K4Zr5O12 (P-3m1) was studied in DFT-HSE06, where its heat of formation equals -3.03 eV per atom.
Sc3PdCu8 (P3m1) was studied in DFT-r2SCAN, where its mean formation energy of a set of vacancies equals 1.17 eV.